Calculated properties

Crystal, Symmetry, System, Method, Remark, Highest zone-center phonon frequency [cm⁻¹]
GaBNP, P3m1, at 8 GPa, DFT (r2SCAN), without LO-TO splitting, 912